CuAgSr$_{2}$As$_{2}$ (P$\bar{6}$m2, hexagonal)
functional: HSE06
mean electron effective mass: 0.06 electron masses

Li$_{2}$Cs$_{3}$Br$_{5}$ (Imm2, orthorhombic)
functional: AM05
mean electron effective mass: 0.34 electron masses

NaPS$_{2}$ (Cc, monoclinic)
functional: TASK
mean electron effective mass: 0.93 electron masses

PbBaTe$_{2}$ (R$\bar{3}$m, rhombohedral)
functional: rMS-RPBEl
mean electron effective mass: 0.23 electron masses

Li2NaTa3O9 (P-3m1)
functional: r2SCAN
mean electron effective mass: 0.46 electron masses

SnGa$_{2}$ZnN$_{4}$ (Pmm2, orthorhombic)
functional: r2SCAN
remark: doubtful: the gap is so narrow that the bands may be inverted
mean electron effective mass: 0.08 electron masses

B$_{5}$N$_{2}$PAs$_{2}$ (Cm, monoclinic)
functional: r2SCAN
mean electron effective mass: 0.47 electron masses

Al$_{2}$B$_{2}$AsP$_{3}$ (Pm, monoclinic)
functional: AM05
remark: doubtful
mean electron effective mass: 0.54 electron masses

TlSrO$_{6}$I (P312, trigonal)
functional: PBEsol
mean electron effective mass: 0.42 electron masses

SrRbCsTe$_{2}$O$_{8}$ (R3m, rhombohedral)
functional: LDA
mean electron effective mass: 0.45 electron masses

LuHBrI (P6$_{3}$mc, hexagonal)
functional: vdW-DF
mean electron effective mass: 0.84 electron masses

GaMg$_{2}$NaO$_{4}$ (I$\bar{4}$2m, tetragonal)
functional: optPBE-vdW
mean electron effective mass: 0.35 electron masses

MgGa2Te3Se (P1)
functional: MS1
remark: doubtful
mean electron effective mass: 0.20 electron masses

ZnLiAs (R$\bar{3}$m, rhombohedral)
functional: LDA
mean electron effective mass: 0.07 electron masses

CsLiZrBr4Cl2 (C2)
functional: r2SCAN
remark: doubtful
mean electron effective mass: 3.61 electron masses

ScInZnSe3 (Cmcm)
functional: HSE06
mean electron effective mass: 0.62 electron masses

K$_{2}$SCl$_{6}$ (Fm$\bar{3}$m, cubic)
functional: PBEsol
mean electron effective mass: 0.48 electron masses

In2Al3P5 (Imm2)
functional: PBEsol
mean electron effective mass: 0.33 electron masses

NaRb$_{5}$O$_{2}$Te (P4/mmm, tetragonal)
functional: LDA
mean electron effective mass: 0.33 electron masses

GaIn$_{2}$N$_{3}$ (Pm, monoclinic)
functional: r2SCAN
remark: doubtful: the gap is so narrow that the bands may be inverted
mean electron effective mass: 0.04 electron masses

Mg$_{4}$S$_{2}$SeTe (I$\bar{4}$2m, tetragonal)
functional: PBEsol
mean electron effective mass: 0.24 electron masses

CaAs$_{2}$O$_{6}$ (C2/m, monoclinic)
functional: HSE06
mean electron effective mass: 0.50 electron masses

Sr2HfS4 (I4/mmm)
functional: r2SCAN
remark: doubtful
mean electron effective mass: 0.27 electron masses

Ba2MgSeO6 (Fm-3m)
functional: r2SCAN
mean electron effective mass: 0.33 electron masses